DFT results

4H-SiC in P63mc, Re on Si's site, 4H polytype, charge +2, spin 1/2, on the quasi-cubic site of Si, about C1 symmetry, nucleus: Re with 4 C at 1.94 to 1.95 Å, part of the defect and with the most spin
functional: DD-PBE0 on HSE06 geometries
remark: transition-metal guests' couplings missed their lab check; the orbital term is left out, and may be large
anisotropic ¹⁸⁷Re hyperfine constant b (A∥ = a + 2b): -161 MHz

wurtzite GaN, Re on the Ga site, charge +1, spin 1/2, about Cs symmetry, nucleus: Re with 4 N at 1.93 to 2.04 Å, part of the defect and with the most spin
functional: HSE06 hybrid DFT
remark: transition-metal guests' couplings missed their lab check; the orbital term is left out, and may be large
anisotropic ¹⁸⁷Re hyperfine constant b (A∥ = a + 2b): -213 MHz